Computed values

compound, space group, functional, result
TlCuMnCl5, C2/c, r2SCAN+U+rVV10, nearest neighbours (Cu–Cl) 2.26 Å; nearest neighbours (Mn–Cl) 2.43 Å; nearest neighbours (Tl–Cl) 3.14 Å
MnRhIrGa, F-43m, r2SCAN, nearest neighbours (Mn–Ir) 2.62 Å; nearest neighbours (Mn–Rh) 2.62 Å; nearest neighbours (Rh–Ga) 2.62 Å
SrLaAg2, Fm-3m, r2SCAN, nearest neighbours (La–Ag) 3.32 Å; nearest neighbours (Sr–Ag) 3.32 Å
Gd2Pd2O7, Fd-3m, r2SCAN, nearest neighbours (Pd–O) 2.01 Å; nearest neighbours (Gd–O) 2.22 Å